DFT results

PtZrSi2 (Pmn21) by DFT (PBEsol) => distance from silicon to the furthest atom in its first coordination sphere 2.917 Å